Within r2SCAN+U, CsMgSc7Cr8F48 (space group No. 160) is found to have a formation energy of -3.59 eV per atom.

MnPd2Al2 (space group No. 107) was studied in DFT-r2SCAN, where its formation energy equals -0.68 eV per atom.

Ti6Fe4GeC6As (space group No. 25) was studied in DFT-r2SCAN, where its formation energy equals -0.59 eV per atom.

Ta3Fe2Si (space group Cmcm) was studied in DFT-r2SCAN, where its formation energy equals -0.27 eV per atom.

Sc4MoN4 (space group I4/m) was studied in DFT-r2SCAN, where its formation energy equals -1.68 eV per atom.

Within r2SCAN+rVV10, Ti2WO7 (space group No. 2) (spin-restricted) is found to have a formation energy of -2.94 eV per atom.

La5V2O12 (space group No. 5) was studied in r2SCAN+U, where its formation energy equals -3.42 eV per atom.

Within r2SCAN+rVV10, SbSe3 (space group No. 5) is found to have a formation energy of -0.11 eV per atom.

Within r2SCAN+U, Cu3ZnBeO5 (space group No. 105) is found to have a formation energy of -1.39 eV per atom.

Within r2SCAN+U, MnFeSc2O6 (space group No. 157) is found to have a formation energy of -2.90 eV per atom.

Within r2SCAN+U, Ba2ZrMoO6 (space group No. 123) is found to have a formation energy of -3.16 eV per atom.

zinc-blende FeN was studied in DFT-PBEsol, where its formation energy equals -0.28 eV per atom.

Within DFT-r2SCAN, MnIr3Ga2 (space group No. 164) is found to have a formation energy of -0.51 eV per atom.

Within r2SCAN+U, MgW3O8 (space group P2/m) is found to have a formation energy of -2.28 eV per atom.

Within DFT-r2SCAN, Li4O3 (space group No. 166) is found to have a formation energy of -1.53 eV per atom.

Within r2SCAN+rVV10, Mg2WSe4 (space group No. 8) is found to have a formation energy of -1.04 eV per atom.

Within r2SCAN+rVV10, Rh2GeS5 (space group No. 15) is found to have a formation energy of -0.50 eV per atom.

AgBi3 (space group No. 62) was studied in r2SCAN+rVV10, where its formation energy equals 0.16 eV per atom.

Within DFT-r2SCAN, Sc3BBi (space group No. 221) is found to have a formation energy of -0.65 eV per atom.

Ag3NiNbO5 (space group P21) was studied in r2SCAN+U, where its formation energy equals -1.40 eV per atom.

Within DFT-PBEsol, CaMnN2 (space group No. 14) is found to have a formation energy of -0.81 eV per atom.

PtSnS2 (space group No. 7) was studied in r2SCAN+rVV10, where its formation energy equals -0.46 eV per atom.

Cu3SF (space group P-1) was studied in r2SCAN+rVV10, where its formation energy equals -0.62 eV per atom.

GaC (space group No. 5) was studied in r2SCAN+rVV10, where its formation energy equals 0.04 eV per atom.